DFT (r2SCAN) predicts that a (0001)-oriented surface of B₂Ba₃O₁₂Ti₃ in P-62m has an E_surf of 0.75 J m-2. r²SCAN+U gives low-temperature trivanadium pentoxide a mass density of 4.69 g/cm^3 and a decomposition energy (negative if stable) of -12 meV atom⁻¹. In experiments on it, the density is 4.72 g/cm³ (low-temperature phase, 298 K, calculated from X-ray cell). DFT (r2SCAN) gives a (113)-oriented surface of BiFePd₆ in P4/mmm an E_surf of 1.31 J m-2. r²SCAN+U predicts that Fe₇Li₄O₁₂ in P2₁ has a magnetic moment of 0.00 Bohr magnetons per atom.